Task: estimate the PET-MAD-S 1.6+D3(BJ) (machine-learned potential) result for C$_2$F$_6$S (space group P2$_1$/m) (remark: without LO-TO splitting).
Answer: maximum zone-center phonon frequency (no LO-TO splitting) 1784 cm-1